Computed values

## NaLi2Zr3Rh3Sn3 [Imm2], at 6 GPa
HSE06 results
lattice constant a: 4.513 Å
lattice constant b: 13.54 Å
lattice constant c: 6.393 Å
density: 8.295 g/cm³
mean distance to the nearest neighbour: 2.736 Å
shortest distance from Na to its first shell of neighbours: 2.781 Å

## CdZn3SeTe3 [No. 25]
r2SCAN results
formation energy: -0.61 eV per atom